otherwise H-terminated Si(001)-(2×1), reaction AsH2C(CH3)3(g) → AsHC(CH3)3* + H* (dissociative adsorption) at neighbouring atoms of two dimers in one row (bare Si and bare Si), 2.36 nm² supercell / r2SCAN+rVV10 / bond distance of the new As-Si bond in the product state 2.39 Å / bond distance of the new H-Si bond in the product state 1.49 Å